Formula, Space group, Method, Result
RuPS, P2_1/c, r2SCAN, mean atomic volume 15.0 Å³/atom
barium nitride hydride, R-3m, r2SCAN+rVV10, crystallographic density D_x 5.11 g/cc; decomposition energy (negative if stable) 19 meV/atom; cohesive energy 3.61 eV atom⁻¹
beta-BaCu4S3, -, r2SCAN, heat of formation -0.79 eV atom⁻¹
LaZnSn, P-6m2, r2SCAN, crystallographic density D_x 6.76 g/cc; decomposition energy (negative if stable) 44 meV/atom; DOS at the Fermi level 0.56 per eV per atom
CaPdF4, I4/mcm, Boltzmann equation in r2SCAN, direction-averaged lattice contribution to the thermal conductivity at 300 K from Boltzmann transport theory at the r2SCAN level 6.10 W m⁻¹ K⁻¹
sodium thioarsenate, P6_3mc, r2SCAN, crystallographic density D_x 2.07 g/cc; cohesive energy 3.09 eV atom⁻¹
ScSiH, Cmcm, r2SCAN, heat of formation -0.64 eV atom⁻¹
KPdPb, P4/nmm, r2SCAN, magnetic moment 0.00 Bohr magnetons per atom